DFT results

Compound, Space group, Theory, r2SCAN electron mean free path at 300 K [nm]
ScRhAl5, P4/mmm, "phonons alone in r2SCAN, at 300 K", 13.2